PBEsol ΔSCF on r2SCAN+rVV10 geometries run on hydroxyl-terminated monoclinic HfO2 (-111) (terminal OH: 2.3 nm⁻², bridging OH: 2.3 nm⁻², H2O: 2.3 nm⁻²), F atom (bonded to Hf of the surface; accepting an H bond from O) of reacted NF3 (split into FNO (with O from the slab, with no bond to the surface) and 2 × F (on Hf)), adsorption density 0.76 nm⁻² (remark: not checked against measurements; other products may be lower) finished: F 1s XPS chemical shift referenced to the F atom bonded to N in the free NF3 molecule = -5.66 eV